Q: What does optB88-vdW give for In$_{4}$NiCoY$_{2}$ (space group #38) (remark: doubtful: it includes the strain energy of another functional's geometry)?
A: The mixing energy relative to YNiIn$_{2}$ and YCoIn$_{2}$ in the Cmcm structure is -0.881 meV per atom.